First-principles data

Formula, Symmetry, Theory, Remark, Result
NaLiWO4, "Imma, no. 74", DFT-PBE, -, E_form -2.19 eV/atom
K2MnVF6, "R-3, no. 148", DFT-HSE06, -, theoretical E_gap 3.32 eV
lithium metatitanate, "C2/c, no. 15", DD-r2SCANH, -, E_g^dir − E_g (DD-r2SCANH) 0.05 eV
anti-K2NiF4-type Ba4As2O, -, DFT-HSE06, -, theoretical min. direct gap 1.25 eV; ρ_calc 5.16 g/cm^3
BeSnP2, I-42d, DFT-HSE06, -, theoretical min. direct gap 1.76 eV
Er3Ir11B4, "P6/mmm, no. 191", DFT-PBE, -, ρ_calc 16.52 g/cm^3; formation energy ΔE_cp relative to the most competing phases 45 meV/atom; density of states at the Fermi energy 0.68 per eV per atom
praseodymium dodecaboride, "Fm-3m, no. 225", DFT-PBE, 4f moments left out, magnetic moment per atom 0.00 μB per atom
W6Fe7 mu phase, -, DFT-PBE, -, theoretical E_gap 0.00 eV